Computed values

1. α-cristobalite SiO2(101) with 4.9 single silanols per nm², reaction O-Ti(C5H5)(NMe2)2* + NH3 → O-Ti(C5H5)(NH2)(NMe2)* + HNMe2 (co-reactant's ligand exchange; following O-H* + TiCp(NMe2)3 → O-Ti(C5H5)(NMe2)2* + HNMe2; the grafted Ti is bonded to one O of the surface), 1.63 nm² cell: rev-vdW-DF2//r²SCAN+rVV10 (remark: not checked against measurements) energy of adsorption of the unreacted species (exothermic taken as negative) -0.72 eV, energy of reaction ΔEr (reactants and products both separated) 0.23 eV, reaction energy ΔE at the best site sampled, with reactants and products at infinite separation -0.05 eV, relative energy of the adsorbed product state before desorption (separated reactants = 0) -0.01 eV, E_des of the gas-phase product 0.25 eV
2. clean Si(001)-2x1, reaction Si3H8(g) → Si3H7* + H* (dissociative adsorption) at facing atoms of two dimer rows (bare Si and bare Si), 2.36 nm² cell: RPBE//r²SCAN+rVV10 (remark: not checked against measurements) precursor-state adsorption energy before reaction (negative = bound) 0.19 eV, E(product) − E(separated reactants) -1.32 eV